PET-MAD-S 1.6 (machine-learned potential) predicts that tetragonal ordered ZnSe0.25S0.5Te0.25 (space group I-4, #82) (+1% biaxial strain in the (100) plane) has an E(ε) − E(0) of 1.264 meV atom⁻¹ and a mean in-plane stress σ∥ (positive = tensile) of 0.840 GPa.
LDA gives trigonal Zn6RuCa2 (space group P-3m1, #164) an E_form of -0.21 eV per atom.
PBEsol+D3 predicts that orthorhombic ordered Ba0.5Sr0.5O2 (space group Cmmm, #65) (-0.5% biaxial strain in the (100) plane) has an average volume per atom of 14.8 Å3/atom.
r2SCAN predicts that K2CdSiTe4 (space group I-42m) has an a of 8.632 Å, a lattice parameter c of 7.234 Å, a ρ_calc of 4.493 g/cm³, an average nearest-neighbor distance ⟨dNN⟩ of 2.847 Å, a shortest Cd–neighbor distance in the first coordination shell of 2.872 Å and a longest Cd–neighbour distance in the first coordination sphere of 2.872 Å.
r2SCAN predicts that monoclinic Rb3BAs2 (space group C2/c, #15) (+3.6% shear strain between [001] and [010]) has an E(ε) − E(0) of 1.037 meV atom⁻¹ and a stress in shear of 0.265 GPa.
r2SCAN+D3(BJ)-ATM+SOC predicts that BaInSiF (space group P4/nmm) has an average volume per atom of 23.6 Å3/atom.
r2SCAN gives Al4PAs3 (space group C2/m) an average volume per atom of 17.6 Å3/atom.
PBEsol gives rhombohedral SnPd3 (space group R-3m, #166) a calculated energy band gap of 0.00 eV.
r2SCAN gives orthorhombic GaZnHfMg (space group Pmmm, #47) (on the lattice of MgTiZnGa) (remark: without LO-TO splitting) a highest-frequency Γ mode without LO–TO splitting of 335 1/cm.
r2SCAN gives CdHgSTe (space group Pmm2) (+0.8% biaxial strain in the (001) plane) an average volume per atom of 30.3 Å3/atom.
PBEsol gives tetragonal Mg4CsPAs2 (space group P4/mmm, #123) (-1% biaxial strain in the (100) plane) an average volume per atom of 25.2 Å3/atom.
r2SCAN gives tetragonal PdRh3 (space group I4/mmm, #139) an electronic DOS in a window of about ±0.2 eV centered on the Fermi energy of 1.479 states/eV per atom, a mean magnitude of the group velocity on the Fermi surface of 3.529 10⁵ m/s, an intraband plasma frequency ωp (isotropic average) of 7.019 eV, a Drude plasma frequency for light polarized in the basal plane of 7.487 eV, an ωp ∥ c of 5.976 eV and a directionally averaged resistivity–mean free path product of 4.674 10⁻¹⁶ Ω m².